Formula	Symmetry	Case	Functional	Remark	Result
Ru6Ta6AsTe23	No. 8	-	r2SCAN meta-GGA	-	B0 29 GPa
Ni4ZnGa3	Im-3m	-	r2SCAN meta-GGA	-	mass density 8.94 g/cm³; ΔE vs. competing phases 21 meV/atom; cohesive energy Ec 3.93 eV per atom; DOS at the Fermi level 0.48 per eV per atom
(104) AlRe4Ta3 surface	No. 139	-	r2SCAN meta-GGA	-	surface energy σ 3.39 J/m²
PtIr2Zr	No. 123	-	r2SCAN meta-GGA	-	mean atomic volume 15.7 Å³/atom
CdAcAsSe	No. 59	-	DD-r²SCANH with spin-orbit coupling	-	DD-r²SCANH direct–fundamental gap difference Eg,dir − Eg 0.10 eV
BaMg2Ga2N4	P4/m	-	TASK	-	theoretical smallest vertical gap minus fundamental gap at the TASK level 0.00 eV
GeBr2	Fdd2	-	r²SCAN+rVV10	-	E_form -0.54 eV per atom
aluminum vanadate (AlVO4)	No. 152	-	r2SCAN meta-GGA	-	mass density 2.53 g/cm³; ΔE vs. competing phases 32 meV/atom; cohesive energy Ec 6.10 eV per atom
SnAu2BaSe4	No. 20	-	r2SCAN meta-GGA	-	B0 30 GPa
Cu15YSr40O64	No. 119	-	r²SCAN+U	-	mean atomic volume 14.3 Å³/atom
In3AgAs2Se2	No. 115	-	HSE06 hybrid DFT	-	theoretical Eg^dir 0.49 eV; theoretical fundamental gap including spin–orbit effects 0.40 eV
ZrPaSrNaO6	No. 2	-	r2SCAN meta-GGA	-	mean atomic volume 14.3 Å³/atom
(0001) PbTiHfN surface	No. 187	-	r2SCAN meta-GGA	on the Hf side of (0001), nearest to Hf	r2SCAN activation energy for dissociation of adsorbed H2O 0.19 eV; transition-state energy ETS for dissociative adsorption of H2O (r²SCAN) -0.69 eV
pyrochlore yttrium hafnate	No. 227	-	HSE06, of the electrons alone, at long wavelengths	-	birefringence 0.000; index of refraction (n) 1.992
AcLuS3	No. 62	-	r²SCAN+rVV10	-	G 43 GPa; elastic modulus (E) 109 GPa
YKGeS3	No. 11	-	r²SCAN+rVV10	-	magnetic moment per atom 0.00 μB/atom
ZnCuLiTe2	No. 8	-	r2SCAN meta-GGA	-	mass density 5.66 g/cm³; ΔE vs. competing phases 89 meV/atom; cohesive energy Ec 2.82 eV per atom
(0001) Ti4Ga2N3 surface	No. 164	-	r2SCAN meta-GGA	-	surface energy σ 1.07 J/m²
WO3	P2/c	-	r²SCAN+U	-	G 50 GPa; elastic modulus (E) 133 GPa
ordered K1.2Li0.8BaMgH6	No. 160	-	r2SCAN meta-GGA	-	B0 29 GPa
Ag3TaTe4	P-43m	-	r²SCAN+rVV10	-	magnetic moment per atom 0.00 μB/atom
Cr4YC4	No. 137	-	r2SCAN meta-GGA	-	mean atomic volume 10.4 Å³/atom
(010) Zn11NiY surface	No. 12	NSP calculation	r2SCAN meta-GGA	-	surface energy σ 1.26 J/m²
ordered Mg0.5Zn0.5As	No. 12	-	HSE06 hybrid DFT	-	theoretical bandgap energy 0.00 eV